Crystal	Space group	System	Theory	Result
Rb2PdPtO4	Amm2	-1.2% biaxial strain in the (100) plane	LDA	density of states within about 0.2 eV of the Fermi energy 0.703 states/eV per atom; E_strained − E_unstrained 1.444 meV per atom; ⟨σ∥⟩ (tension positive) -0.951 GPa
tetragonal Cd3Pb2SeTe4	I4mm	P = 3 GPa	PBEsol	density of states within about 0.2 eV of the Fermi energy 0.208 states/eV per atom
cubic BiCu3S4	P-43m	-	r²SCAN	V/N 20.2 Å³/atom
monoclinic NbMo2VS8	P2/m	-	r²SCAN	mean distance d_avg of the 3 nearest atoms from the S site 2.396 Å